Calculated properties

formula; symmetry; case; theory; remark; work function φ [eV]
La3Ni4Si2; C2/m; (110) surface, 14.9 Å film; LDA; -; 3.59
rhombohedral NiAg₂Al₅; R3m; (112̄0) surface plane, 7.1 Å thin film; LDA; doubtful: the cells may differ in a second way, such as a distortion that only some of them made, so their differences needn't come from the stated change; 4.15
trigonal YAlSi₂; P3̄m1; (101̄1) surface plane, 6.7 Å thin film; PBEsol; -; 4.27
rhombohedral CrTi₂ZrN₄; R3m; (112̄0) surface plane, 7.6 Å thin film; PBEsol; -; 3.26
tetragonal ZrTiCu; I4mm; (100) surface plane, 9.2 Å thin film; PBEsol; -; 3.65
ZrTa2Si2; P4/mbm; (101) surface, 9.3 Å film; r2SCAN+D3(BJ)-ATM+SOC; -; 3.81
rhombohedral Li₄SrBi₂; R3̄m; (101̄0) surface plane, 4.1 Å thin film; rev-vdW-DF2; doubtful; 2.89
tetragonal Hf₂Ti₃CN₄; I4mm; (110) surface plane, 6.5 Å thin film; HSE06; -; 2.53
ZrMnPt2; -; (100) film, about 8 Å thick, with Fe for the outermost Mn; PBEsol; -; 4.28
WRh₈; -; (110) surface slab, thickness ≈ 11 Å, indexed as {100} in the underlying cubic cell, Pd substituted for the outermost Rh; r2SCAN; -; 4.66
tetragonal MnNi₂Ga₃; P4/mmm; (110) surface plane, 3.9 Å thin film; PBEsol; -; 4.58
RhCoZnAl; F-43m; (110) surface, 4.1 Å film; HSE06; -; 4.41
tetragonal Ba₂Ag; I4/mmm; (110) surface plane, 11.5 Å thin film; HSEsol+SOC; -; 2.38
cubic RuCuAl₂; Fm3̄m; (110) surface plane, 4.2 Å thin film; vdW-DF-C09; -; 4.35
Ti2Rh3Cu; -; (10-10) film, about 7 Å thick ({211} on the underlying cubic axes), with Au for the outermost Cu; PBEsol; -; 4.37
tetragonal LaPd₅Ag₂; I4/mmm; (100) surface plane, 8.3 Å thin film; HSE06; -; 4.03